Computed values

Gd-doped rocksalt Ga0.75Sc0.25N with 4.17% of the cation sites substituted, stress-free, one quasi-random Ga34Sc12Gd2N48 cell
functional: GGA-PBEsol
remark: the same calculation in r2SCAN+rVV10 missed its lab check
relative energy (wurtzite phase = 0): 428.5 meV per formula unit

Lu-doped rocksalt Ga0.75Sc0.25N with 2.08% of the cation sites substituted, stress-free, one quasi-random Ga35Sc12LuN48 cell
functional: r2SCAN+rVV10
remark: this method missed its lab check
relative energy (wurtzite phase = 0): 450.8 meV per formula unit

h-BN-like Ga0.75Sc0.25N with 8.33% B substitution on the cation sublattice, layers constrained to be planar, stress-free, one quasi-random Ga32Sc12B4N48 cell
functional: DFT-LDA
remark: not checked against measurements
relative energy (wurtzite phase = 0): 241.3 meV per formula unit

layered hexagonal AlN (constrained planar) with 8.33% of the cations replaced by B in complete columns along the c axis, stress-free, Al44B4N48 cell
functional: r²SCAN
remark: not checked against measurements
relative energy (wurtzite phase = 0): 328.3 meV per formula unit

layered hexagonal (held flat) AlN with In on 16.7% of the cation sites, with the dopants filling whole columns along c, stress-free, Al40In8N48 cell
functional: HSE06 on r2SCAN+rVV10 geometries
remark: not checked against measurements
relative energy (wurtzite phase = 0): 329.3 meV per formula unit

zinc blende ZnO with Mg on 25% of the cation sites, stress-free, one quasi-random Zn36Mg12O48 cell
functional: GGA-PBEsol
remark: not checked against measurements
relative energy (wurtzite phase = 0): 16.2 meV per formula unit

B1-phase GaN with Mg occupying 25% and Si occupying 25% of cation sites, stress-free, one quasi-random Ga24Mg12Si12N48 cell
functional: r2SCAN+rVV10
remark: this method missed its lab check
relative energy (wurtzite phase = 0): 593.3 meV per formula unit

rock salt ZnO with Mg on 50% of the cation sites, stress-free, one quasi-random Zn24Mg24O48 cell
functional: r2SCAN+rVV10
remark: this method missed its lab check
relative energy (wurtzite phase = 0): -54.4 meV per formula unit

(Sr, Sn) co-doped layered hexagonal AlN with 4.17% Sr and 4.17% Sn on the cation sites, layers held flat, stress-free, one quasi-random Al44Sr2Sn2N48 cell
functional: HSE06 on r2SCAN+rVV10 geometries
remark: not checked against measurements
relative energy (wurtzite phase = 0): 265.6 meV per formula unit

zinc blende AlN with La on 8.33% of the cation sites, stress-free, one quasi-random Al44La4N48 cell
functional: GGA-PBEsol
remark: not checked against measurements
relative energy (wurtzite phase = 0): 50.7 meV per formula unit

zinc blende GaN co-doped with 2.08% Li and 4.17% Zr on the cation sites, stress-free, one quasi-random Ga45Zr2LiN48 cell
functional: DFT-LDA
remark: not checked against measurements
relative energy (wurtzite phase = 0): 21.3 meV per formula unit

zinc blende ZnO co-doped with 8.33% Li and 8.33% In on the cation sites, stress-free, one quasi-random Zn40Li4In4O48 cell
functional: DFT-LDA
remark: not checked against measurements
relative energy (wurtzite phase = 0): 5.7 meV per formula unit

Sc-doped rocksalt AlN with 25% of the cation sites substituted, stress-free, one quasi-random Al36Sc12N48 cell
functional: HSE06 on r2SCAN+rVV10 geometries
remark: the same calculation in r2SCAN+rVV10 missed its lab check
relative energy (wurtzite phase = 0): 160.3 meV per formula unit

layered hexagonal (held flat) ZnO with Sc on 4.17% of the cation sites and compensating vacancies on 2.08% of the cation sites, stress-free, one quasi-random Zn45Sc2O48 cell
functional: GGA-PBEsol
remark: not checked against measurements
relative energy (wurtzite phase = 0): 91.4 meV per formula unit

h-BN-like AlN with 8.33% Cr substitution on the cation sublattice, layers constrained to be planar, stress-free, one quasi-random Al44Cr4N48 cell
functional: r²SCAN
remark: not checked against measurements
relative energy (wurtzite phase = 0): 157.6 meV per formula unit

sphalerite-type Al0.75Sc0.25N with B occupying 8.33% of the cation sublattice, stress-free, one quasi-random Al32Sc12B4N48 cell
functional: r2SCAN+rVV10
remark: not checked against measurements
relative energy (wurtzite phase = 0): 94.8 meV per formula unit

rock salt Al0.67Sc0.33N with O on 6.25% of the anion sites and compensating vacancies on 2.08% of the cation sites, stress-free, one quasi-random Al31Sc16N45O3 cell
functional: r²SCAN
remark: the same calculation in r2SCAN+rVV10 missed its lab check
relative energy (wurtzite phase = 0): 136.3 meV per formula unit

zinc blende GaN co-doped with 8.33% Zn and 8.33% Zr on the cation sites, stress-free, one quasi-random Ga40Zn4Zr4N48 cell
functional: r²SCAN
remark: not checked against measurements
relative energy (wurtzite phase = 0): 10.1 meV per formula unit

layered hexagonal (held flat) AlN with Hf on 12.5% of the cation sites and compensating vacancies on 4.17% of the cation sites, stress-free, one quasi-random Al40Hf6N48 cell
functional: r²SCAN
remark: not checked against measurements
relative energy (wurtzite phase = 0): 145.8 meV per formula unit

zinc blende AlN, stress-free
functional: GGA-PBEsol
remark: not checked against measurements
relative energy (wurtzite phase = 0): 44.5 meV per formula unit

h-BN-like Al0.83Sc0.17N with 8.33% Lu substitution on the cation sublattice, layers constrained to be planar, stress-free, one quasi-random Al36Sc8Lu4N48 cell
functional: r²SCAN
remark: not checked against measurements
relative energy (wurtzite phase = 0): 148.2 meV per formula unit

zinc blende AlN with O on 6.25% of the anion sites and compensating vacancies on 2.08% of the cation sites, stress-free, Al47N45O3 cell
functional: GGA-PBEsol
remark: not checked against measurements
relative energy (wurtzite phase = 0): 47.7 meV per formula unit

zinc blende GaN co-doped with 12.5% Zn and 12.5% Zr on the cation sites, stress-free, one quasi-random Ga36Zn6Zr6N48 cell
functional: r²SCAN
remark: not checked against measurements
relative energy (wurtzite phase = 0): 5.7 meV per formula unit

rock-salt phase of Al0.67Sc0.33N containing 4.17 at.% Be (cation basis) and 4.17 at.% O (anion basis), stress-free, one quasi-random Al30Sc16Be2N46O2 cell
functional: r2SCAN+rVV10
remark: this method missed its lab check
relative energy (wurtzite phase = 0): 115.0 meV per formula unit

B1-phase AlN with Mg occupying 8.33% and Ta occupying 4.17% of cation sites, stress-free, one quasi-random Al42Mg4Ta2N48 cell
functional: GGA-PBEsol
remark: the same calculation in r2SCAN+rVV10 missed its lab check
relative energy (wurtzite phase = 0): 164.2 meV per formula unit

layered hexagonal (held flat) Ga0.75Sc0.25N with Al on 33.3% of the cation sites, stress-free, one quasi-random Ga20Al16Sc12N48 cell
functional: r2SCAN+rVV10
remark: not checked against measurements
relative energy (wurtzite phase = 0): 209.2 meV per formula unit

B1-phase AlN with Mg occupying 16.7% and Hf occupying 16.7% of cation sites, stress-free, one quasi-random Al32Mg8Hf8N48 cell
functional: HSE06 on r2SCAN+rVV10 geometries
remark: the same calculation in r2SCAN+rVV10 missed its lab check
relative energy (wurtzite phase = 0): 121.4 meV per formula unit

layered hexagonal (held flat) AlN with Ca on 4.17% of the cation sites and Zr on 4.17% of the cation sites, stress-free, one quasi-random Al44Ca2Zr2N48 cell
functional: r²SCAN
remark: not checked against measurements
relative energy (wurtzite phase = 0): 208.7 meV per formula unit

B1-phase GaN with Zn occupying 4.17% and Zr occupying 4.17% of cation sites, stress-free, one quasi-random Ga44Zn2Zr2N48 cell
functional: GGA-PBEsol
remark: the same calculation in r2SCAN+rVV10 missed its lab check
relative energy (wurtzite phase = 0): 765.1 meV per formula unit

(Zn, Hf) co-doped layered hexagonal GaN with 25% Zn and 25% Hf on the cation sites, layers held flat, stress-free, one quasi-random Ga24Zn12Hf12N48 cell
functional: HSE06 on r2SCAN+rVV10 geometries
remark: not checked against measurements
relative energy (wurtzite phase = 0): 193.0 meV per formula unit

B1-phase AlN with Mg occupying 4.17% and Zr occupying 4.17% of cation sites, stress-free, one quasi-random Al44Mg2Zr2N48 cell
functional: DFT-LDA
remark: the same calculation in r2SCAN+rVV10 missed its lab check
relative energy (wurtzite phase = 0): 167.0 meV per formula unit

h-BN-like Ga0.75Sc0.25N with 4.17% Lu substitution on the cation sublattice, layers constrained to be planar, stress-free, one quasi-random Ga34Sc12Lu2N48 cell
functional: GGA-PBEsol
remark: not checked against measurements
relative energy (wurtzite phase = 0): 219.9 meV per formula unit